DFT results

r2SCAN+rVV10 gives the reaction Si-H* + MoO2Br2 → Si-(MoO2Br2·H)* on Si(100)-(2×1) with H-Si-Si-H surface dimers (one H per dimer atom) (1.18 nm² supercell) an interatomic distance across the newly formed H–Mo bond in the relaxed product of 1.69 Å and an interatomic distance across the newly formed O–Si bond in the relaxed product of 1.66 Å.